{"compound": "gaseous HfF4(PH3)", "system": "name: tetrafluoro(phosphine)hafnium", "method": "ωB97M-V//ωB97X-D3(BJ)", "Hf 5d character of the excess-electron orbital in the relaxed anion [%]": 29, "H 1s character of the excess-electron orbital in the relaxed anion [%]": 24, "P 3p character of the excess-electron orbital in the relaxed anion [%]": 18, "Hf 6s character of the excess-electron orbital in the relaxed anion [%]": 8, "F 2p character of the excess-electron orbital in the relaxed anion [%]": 4, "weight of the relaxed anion's excess-electron orbital outside the span of the occupied free-atom shells [%]": 15}
{"compound": "the gas-phase dissociation IrFCl2⁺ → IrCl2⁺ + F", "method": "ωB97M-V//ωB97X-D3(BJ)", "remark": "not checked against measurements; a ground state's spin is unsure", "dissociation energy at 0 K [eV]": 3.26}
{"compound": "amorphous-Al2O3/ZnO(11-20) stack", "system": "mean line of the regular Al atoms inside the amorphous Al2O3 in a stack", "method": "PBEsol on HSE06 geometries", "remark": "one small model of the interface; the frozen core made Al's shifts 12% off in test molecules", "1σ site-to-site variation in initial-state ΔBE(Al 2p) [eV]": 0.32}
{"compound": "Al impurity at the Mo(110)/bcc-Ta(110) coincidence-site-lattice interface", "system": "areal solute density 1/0.63 nm⁻², commensurate 9:8 surface cells, θ = 19.5°, ε(Ta) = 1.1%, 1.1%", "method": "PBEsol", "remark": "the same calculation in r2SCAN missed its lab check; an idealized interface, with no sites tried inside the Ta; an atom of the conductor has entered the other material", "free-surface minus interface segregation energy per solute atom (Rice-Wang, negative = embrittling), with the solute on the Ta fracture surface [eV]": -0.82}
{"compound": "the gas-phase dissociative electron attachment e⁻ + SnCl2(C2H4) → SnCl(C2H4) + Cl⁻", "method": "ωB97M-V//ωB97X-D3(BJ)", "remark": "not checked against measurements", "0 K thermochemical limit for the reaction [eV]": 0.20}
{"compound": "Pbcn ZrO2 (100) slab in vacuum (6 cation layers)", "system": "orientation given for a 5.0 × 5.6 × 5.2 Å bulk cell, each surface carrying 2 adsorbed H2O per 29 Å²", "method": "r2SCAN+rVV10", "remark": "not checked against measurements; the Pbcn crystal isn't quite a minimum", "interlayer spacing between cation layers 1 and 2 (numbered from the surface, averaged over both faces) [Å]": 2.584, "interlayer spacing between cation layers 2 and 3 (numbered from the surface, averaged over both faces) [Å]": 2.450, "interlayer spacing between cation layers 3 and 4 (numbered from the surface, averaged over both faces) [Å]": 2.557}
{"compound": "Pbcn Hf0.5Zr0.5O2 (111) slab in vacuum (5 cation layers)", "system": "Miller indices referred to a 4.9 × 5.7 × 5.2 Å cell, alternating Hf and Zr planes, 4 H2O adsorbed per 48 Å² cell on each surface", "method": "r2SCAN+rVV10", "remark": "this method missed its lab check", "surface energy γ (mean of both faces, relative to the crystal and free H2O at 0 K) [J m⁻²]": -0.30, "binding energy per adsorbed H2O relative to the pristine film (negative for favorable binding) [eV]": -1.444}
{"compound": "cubic InP", "space_group": "F-43m", "system": "substitutional Gd impurity at the In site", "method": "r2SCAN+rVV10 with HSE06 band edges", "only stable charge state [e]": 0.00}
{"compound": "formation of [Al(C6H16NO3)(OH)(H2O)4]³⁺ from [Al(H2O)6]³⁺ and C6H15NO3 in water with loss of H2O", "system": "ligand, in any protonation state: triethanolamine", "method": "ωB97M-V/SMD//B3LYP-D4 with no outer waters", "remark": "this method missed its lab check; the method's mean absolute error on like measurements is 8.1 log units", "log₁₀ K_bind (25 °C)": 12.0, "standard Gibbs free energy of reaction at 25 °C [kJ mol⁻¹]": -68.5}
{"compound": "gaseous S(NH2)2", "system": "name: diamidosulfur", "method": "ωB97M-V without VV10//ωB97X-D3(BJ)", "remark": "not checked against measurements", "average static electronic dipole polarizability [Å³]": 6.32}
{"compound": "the gas-phase reaction RuO4 + SiF(OH)(OSiH3)2 → RuO3(OSiF(OSiH3)2)(OH)", "system": "second reactant: a molecular model of a silanol beside a fluoride; surface modeled: silica", "method": "PBE0-D3(BJ)//ωB97X-D3(BJ)", "remark": "not checked against measurements; a species has a lower, rearranged form", "enthalpy change of the reaction at 298 K [kJ mol⁻¹]": 99.5}
{"compound": "clean a-InGaZnO4 surface", "system": "etch step PF3(g) → F (on 1 In and 1 Zn) + PF2 (on 1 O) (PF3 breaking its P-F bond), 1.16 nm² slab model", "method": "rev-vdW-DF2//r2SCAN+rVV10", "remark": "not checked against measurements; one patch of a glass that a learned potential made", "reaction barrier measured from the adsorbed initial state [eV]": 0.40, "ΔE‡ measured from the separated reactants [eV]": -0.16, "E_a,rev [eV]": 1.04, "overall forward barrier (maximum energy rise between any two states in reaction order) [eV]": 0.40}
{"compound": "wurtzite ZnO", "space_group": "P63mc", "system": "Al on Zn's site next to a vacancy of Zn, charge +1, spin 1, about Cs symmetry, nucleus: Zn with 4 O at 1.94 to 2.00 Å, 2.0 Å from the atom with the most spin, mean of 2 alike, the higher in isotropic coupling's size of 2 such", "method": "r2SCAN on HSE06 geometries", "C_Q(⁶⁷Zn) [MHz]": 13.4, "net spin within the atom's Voronoi cell [electrons]": 0.014}
{"compound": "pristine (100) surface of TiN", "system": "tricarbonyl(1,3-cyclohexadiene)ruthenium adsorbed on a full inhibitor layer of pyridine (bound by pyridine → C5H4N* + ½ H2; 4.5 per nm²), slab cell with a surface area of 1.78 nm²", "method": "r2SCAN+rVV10", "remark": "not checked against measurements; its electronic state is in doubt", "ΔE_ads for the molecularly adsorbed state (negative = stable) [eV]": -0.54}
{"compound": "Pt", "space_group": "Fm-3m", "system": "in shear on (110) along [001], other stresses relaxed", "method": "r2SCAN", "remark": "a lower, probably false magnetic state was set aside; past the first instability in r2SCAN", "length of the most stretched Pt–Pt bond at 17.5% shear strain [Å]": 3.054}
{"compound": "amorphous SiO2 surface bearing 4.1 OH groups per nm²", "system": "MoCl5 adsorbed on a full inhibitor layer of methanesulfonic acid (bound by MeSO3H + OH* → CH3SO3* + H2O; 3.4 per nm²), slab cell with a surface area of 1.45 nm²", "method": "optB88-vdW//r2SCAN+rVV10", "remark": "not checked against measurements; one patch of a glass that a learned potential made; the slab has a lower form", "ΔE_ads for the molecularly adsorbed state (negative = stable) [eV]": -0.82}
{"compound": "aqueous cleavage of the Si-O bond of SiH2(SiH3)-OH (a cluster model of silicon) by HF2⁻", "system": "microsolvated by 3 extra waters, 1 mol/L etchant, associative route", "method": "r2SCAN-D4/SMD//B3LYP-D4", "remark": "this method missed its lab check; the change with temperature is unreliable", "log10 of the Eyring rate constant per bond (s⁻¹) at 80 °C and 1 M etchant": 4.3}
{"compound": "wurtzite AlN with Sr on 8.33% of the cation sites and Hf on 8.33% of the cation sites", "system": "stress-free, one quasi-random Al40Sr4Hf4N48 cell, single domain", "method": "r2SCAN", "remark": "the same calculation in r2SCAN+rVV10 missed its lab check", "d33 piezoelectric coefficient [pm/V]": 7.0, "d31 piezoelectric coefficient [pm/V]": -3.0, "d15 piezoelectric coefficient [pm/V]": -3.8, "effective d33,f of a film clamped by its substrate, along c [pm/V]": 4.83}
{"compound": "Li2Rh3B2", "space_group": "Pbam", "system": "r2SCAN structure, axes c < a < b", "method": "HSE06", "ballistic conductance per unit area across the (111) plane [×10¹⁵ S/m²]": 0.357}
{"compound": "zinc-blende AlAs", "system": "substitutional C impurity at the Al site, q = -1, no scattering by free electrons or holes", "method": "PBEsol (partly with r2SCAN force constants) + T-matrix and Boltzmann transport", "remark": "the same calculation in r2SCAN missed its lab check on dopants that give free carriers; the defect's scattering is probably a little low; from a small supercell, whose images affect the defect strongly", "κ_lat(300 K) at a defect concentration of 1×10¹⁷ cm⁻³ [W/(m K)]": 70.5, "lattice thermal conductivity κ_L (300 K, 1e18 defects/cm³) [W/(m K)]": 69.7, "phonon contribution to the thermal conductivity at room temperature with 1 × 10¹⁹ defects per cm³ [W/(m K)]": 63.5, "lattice contribution to the thermal conductivity at room temperature with 1 × 10²⁰ defects per cm³ [W/(m K)]": 38.3, "κ_L at room temperature with 1 × 10²¹ defects/cm³ [W/(m K)]": 13.1}
{"compound": "zinc-blende SiGe", "space_group": "F-43m", "system": "Fe on Si's site, an ordered alloy, net spin 4 μB at charge 0 and 5 μB at charge -1", "method": "HISS", "remark": "the spin is unsure; such values missed their lab check", "vertical emission energy for recombination of a conduction band electron with the defect in charge state 0 [eV]": 1.05, "vertical photoionisation energy for electron release from charge state -1 [eV]": 1.16, "vertical luminescence energy for valence-band hole capture, initial defect charge -1 [eV]": 0.19, "vertical hole photoionization energy of the defect in charge state 0 [eV]": 0.30}
{"compound": "bare (-111)-oriented monoclinic HfO2 surface", "system": "ordered monolayer of the amine C10H6F17N (R-NH2 → RNH2*, R = 1H,1H,2H,2H-perfluorodecyl)", "method": "optB88-vdW on rev-vdW-DF2 geometries", "remark": "this kind of calculation missed its lab check", "energetically most favourable coverage on a per-molecule basis, of 2.29 and 3.44 [molecules/nm²]": 2.29}
{"compound": "the reaction N2O* → N2* + O* on Ir(111)", "method": "harmonic transition-state theory on optB88-vdW//rev-vdW-DF2", "remark": "the same calculation in rev-vdW-DF2 missed its lab check on barriers", "log₁₀ of the forward rate constant k_f (s⁻¹) at 200 °C": 13.0, "log₁₀ of the forward rate constant k_f (s⁻¹) at 300 °C": 13.0, "log₁₀ of the forward rate constant k_f (s⁻¹) at 400 °C": 13.1, "common logarithm of the rate constant of the back reaction in s⁻¹ per site, at 300 °C and unit coverages": -7.9, "log10 γ at 300 °C, γ = reaction probability per gas-surface collision": 0.0}
{"compound": "clean Si(001)-2×1 with a single Sn atom immediately beneath the site", "system": "reaction SiH2Cl2(g) → SiHCl2* + H* (dissociative adsorption) at the two atoms of one dimer (bare Si and bare Si), lateral cell area of 2.36 nm²", "method": "rev-vdW-DF2//r2SCAN+rVV10", "remark": "r2SCAN+rVV10 missed its lab check on barriers", "activation energy with respect to the adsorbed reactant [eV]": 0.20, "apparent barrier referenced to separated reactants [eV]": -0.14, "E_a,rev [eV]": 1.99, "max(E_j − E_i) over all states i and later states j of the reaction path [eV]": 0.20}